Simulation summary

LDA run on W2SrBaO8 [I-4m2] (remark: doubtful: it includes the strain energy of another functional's geometry) finished: energy of formation = -2.91 eV/atom
LDA run on ZrYF6 [Fm-3m] finished: energy of formation = -3.89 eV/atom
r²SCAN run on Ba2La4SO7 [R3m], +3% biaxial strain in the (0001) plane finished: energy relative to the unstrained cell = 17.43 meV/atom, mean in-plane stress, positive in tension = 4.167 GPa
PBEsol run on ZnIn2 [Cmmm] (remark: without LO-TO splitting) finished: top optical phonon = 132 cm-1